First-principles data

Within r2SCAN+U+rVV10, monoclinic FeTlCl3 (C2/m, monoclinic) is found to have an electron effective mass along b of 20 m₀, a conduction-band effective mass at 19° from the a axis of 22 m₀ and an electron effective mass me* at 19° from the (001) normal of 45 m₀.